Calculated properties

InF3 (space group R-3c), neutral In vacancy, In-rich by r2SCAN -> E_f (unrelaxed) 15.66 eV, change in total magnetization 1 Bohr magnetons
Ba1 O4 Tm2 (space group No. 62), neutral barium-site vacancy, Ba-rich limit by r2SCAN -> E_f (unrelaxed) 9.36 eV
Cu2 La1 O8 Sr3 (space group No. 38), neutral strontium-site vacancy, Wyckoff position 2b (0.5, 0, 0.5), in the Sr-rich limit by r2SCAN -> E_f (unrelaxed) 9.55 eV, change in total magnetization 0.0 Bohr magnetons
Ni1 Pr1 Zn1 (space group No. 189), neutral nickel-site vacancy, Wyckoff position 2d (1/3, 2/3, 0.5), Ni-rich conditions by r2SCAN -> E_f (unrelaxed) 0.37 eV, change in net magnetisation with 4f moments omitted 0.0 Bohr magnetons